{"formula": "orthorhombic In4LaNi", "sg": "Cmcm", "xc": "DFT-r2SCAN", "magnetization M [μB/atom]": 0.00}
{"formula": "cubic Li3S4V", "sg": "P-43m", "xc": "r2SCAN+rVV10", "magnetization M [μB/atom]": 0.00}
{"formula": "orthorhombic BaCa3O9Ti2", "sg": "Pmc2_1", "xc": "DFT-r2SCAN", "magnetization M [μB/atom]": 0.00}
{"formula": "orthorhombic BeBiZr", "sg": "Cmcm", "xc": "DFT-r2SCAN", "magnetization M [μB/atom]": 0.00}
{"formula": "trigonal lithium hydroxide", "sg": "P-3m1", "xc": "r2SCAN+rVV10", "magnetization M [μB/atom]": 0.00}
{"formula": "cubic Pd2ScY", "sg": "Fm-3m", "xc": "DFT-PBE", "magnetization M [μB/atom]": 0.00}
{"formula": "orthorhombic Cu4Si4Sm3", "sg": "Immm", "xc": "DFT-r2SCAN", "remark": "4f moments left out", "magnetization M [μB/atom]": 0.00}
{"formula": "cubic Bi2Pd", "sg": "Fm-3m", "xc": "r2SCAN+rVV10", "magnetization M [μB/atom]": 0.00}
{"formula": "elpasolite AlF6NaRb2", "sg": "Fm-3m", "xc": "DFT-r2SCAN", "magnetization M [μB/atom]": 0.00}
{"formula": "Y2ScO3Cl3", "sg": "C2/m", "xc": "DFT-r2SCAN", "magnetization M [μB/atom]": 0.00}
{"formula": "orthorhombic AsLa2O2", "sg": "Cmce", "xc": "DFT-r2SCAN", "magnetization M [μB/atom]": 0.00}
{"formula": "orthorhombic germanium selenide", "sg": "Cmc2_1", "xc": "r2SCAN+D4", "magnetization M [μB/atom]": 0.00}
{"formula": "cubic Pd13Tl3", "sg": "Im-3m", "xc": "DFT-r2SCAN", "magnetization M [μB/atom]": 0.00}
{"formula": "scheelite-type lead molybdate", "xc": "r2SCAN+rVV10", "magnetization M [μB/atom]": 0.00}
{"formula": "rhombohedral scandium(III) sulfide", "sg": "R-3c", "xc": "DFT-r2SCAN", "magnetization M [μB/atom]": 0.00}
{"formula": "hexagonal GdPdSc", "sg": "P-62m", "xc": "DFT-PBE", "magnetization M [μB/atom]": 2.55}
{"formula": "rhombohedral I2La2Te", "sg": "R-3m", "xc": "vdW-DF3-opt2", "magnetization M [μB/atom]": 0.00}
{"formula": "cubic KO3W", "sg": "Pm-3m", "xc": "DFT-r2SCAN", "magnetization M [μB/atom]": 0.00}
{"formula": "monoclinic Br6Na3Sc", "sg": "C2/m", "xc": "r2SCAN+rVV10", "magnetization M [μB/atom]": 0.00}
{"formula": "orthorhombic GeRhZr", "sg": "Pnma", "xc": "r2SCAN+rVV10", "magnetization M [μB/atom]": 0.00}
{"formula": "rhombohedral magnesium hydroxide", "sg": "R-3m", "xc": "r2SCAN+rVV10", "magnetization M [μB/atom]": 0.00}
{"formula": "cubic DyGa6Zr", "sg": "Fm-3m", "xc": "BEEF-vdW", "remark": "4f moments left out", "magnetization M [μB/atom]": 0.00}
{"formula": "tetragonal Co2Mn2NiSb2", "sg": "P-4m2", "xc": "DFT-r2SCAN", "magnetization M [μB/atom]": 1.46}
{"formula": "hexagonal AgNbS2", "sg": "P6_3/mmc", "xc": "r2SCAN+rVV10", "magnetization M [μB/atom]": 0.00}
{"formula": "hexagonal CsHf3Sb4Sn", "sg": "P6/mmm", "xc": "r2SCAN+rVV10", "magnetization M [μB/atom]": 0.00}
{"formula": "1T-TiS2", "sg": "P-3m1", "xc": "vdW-DF-cx", "magnetization M [μB/atom]": 0.00}
{"formula": "3R-tantalum carbosulfide", "xc": "r2SCAN+rVV10", "magnetization M [μB/atom]": 0.00}
{"formula": "tetragonal Ba2I5Li", "sg": "I4/mcm", "xc": "r2SCAN+rVV10", "magnetization M [μB/atom]": 0.00}
{"formula": "tetragonal HfV2", "sg": "I4_1/amd", "xc": "DFT-r2SCAN", "magnetization M [μB/atom]": 0.00}
{"formula": "tetragonal PSeZr", "sg": "I4/mmm", "xc": "r2SCAN+rVV10", "magnetization M [μB/atom]": 0.00}
{"formula": "orthorhombic zinc pyrophosphate", "sg": "Pmn2_1", "xc": "DFT-r2SCAN", "magnetization M [μB/atom]": 0.00}
{"formula": "johachidolite AlB3CaO7", "xc": "DFT-r2SCAN", "magnetization M [μB/atom]": 0.00}